Computed values

Ba4 O19 Ta6 [I23, cubic]
functional: r2SCAN, Reuss's bound at 300 K
BR (300 K, r2SCAN): 90.6 GPa